Calculated properties

Formula & Space group & Method & Result \\
\hline
Y3BiSe4 & Pm-3m & GGA-PBEsol & density 6.690 g/cm³; mean distance to the nearest neighbour 2.907 Å; lattice constant a 5.814 Å; mean distance from Bi to its 6 nearest neighbours 2.907 Å; mean distance from Y to its 6 nearest neighbours 2.907 Å \\
Ba4I5Cl3 & Pm & LDA & electron effective mass 0.64 m_e \\